Calculated properties

Within DFT-r2SCAN, Mg3 Sc1 Y2 [P4/mmm] is found to have an interband ε2 (3 eV) of 8.3 and an interband ε2 (5 eV) of 5.7.
Within r2SCAN+rVV10, Ag1 Np2 Se6 Tl2 [P-1] is found to have an energy of formation of -0.96 eV/atom.
Ga5 Sc1 Zn1 [P4/mmm] was studied in DFT-r2SCAN, where its nearest neighbours (Zn–Ga) equals 2.57 Å, its nearest neighbours (Ga–Ga) equals 2.82 Å and its nearest neighbours (Sc–Ga) equals 2.89 Å.
Mn4 Pt5 Rh4 [I4/m] was studied in DFT-r2SCAN, where its energy of formation equals -0.42 eV/atom.